First-principles data

Q: What does r2SCAN+rVV10 give for the reaction O-WF5* + SiH4 → O-WHF4* + SiH3F (ligand swap with a co-reactant; following O-H* + WF6 → O-WF5* + HF; the grafted W is bonded to one O of the surface) on α-cristobalite SiO2(101) with 4.9 Q3 silanols (single Si-OH) per nm² (surface supercell of 1.63 nm²)?
A: The length of the new W-H bond in the product is 1.71 Å.

Q: What does r2SCAN+rVV10 give for the reaction WF5* + H2 → WHF4* + HF on a-Si3N4 (4.3 NH2/nm², 4.3 NH/nm²) after the reaction N-H* + WF6 → N-WF5* + HF (supercell area of 1.16 nm²) (remark: its edge-sharing tetrahedra may be unusually reactive; one patch of a glass that a learned potential made; the precursor's own reaction is doubtful; the slab has a lower form)?
A: The length of the new W-H bond in the product is 1.69 Å.